Calculated properties

Within r²SCAN, Mn3Ti2Si (P63/mmc) is found to have an energy above the convex hull of 21 meV/atom.
Al4V2Y (I4/mmm) was studied in r²SCAN, where its energy above the convex hull equals 10 meV/atom.
ordered Mg0.5Zn0.5In7 (P4/mmm) was studied in r²SCAN, where its energy above the convex hull equals 51 meV/atom.
Within r²SCAN, RuCoY2Si2 (P-4m2) is found to have an energy above the convex hull of 4 meV/atom.
Cu2Pd3Co (P4/mmm) was studied in r²SCAN, where its energy above the convex hull equals 29 meV/atom, its total density of states (TDOS) at E_F equals 0.63 per eV per atom and its Sommerfeld parameter γ from the bare DOS at E_F equals 8.88 mJ/(mol K²).
GaIn8Ag2 (C2/m) was studied in r²SCAN, where its energy above the convex hull equals 61 meV/atom.
PuCoAcO6 (C2) was studied in r2SCAN+U, where its energy above the convex hull equals 61 meV/atom, its crystallographic density D_x equals 7.69 g/cm3 and its E_form (SOC) equals -2.702 eV atom⁻¹.
Within r2SCAN+rVV10, Ba7TeSe5 (Cmcm) is found to have an energy above the convex hull of 37 meV/atom, a crystal binding energy relative to isolated atoms of 4.56 eV atom⁻¹, a total density of states (TDOS) at E_F of 0.29 per eV per atom, a Sommerfeld parameter γ from the bare DOS at E_F of 9.0 mJ/(mol K²), a crystallographic density D_x of 4.93 g/cm3 and an E_form (SOC) of -2.130 eV atom⁻¹.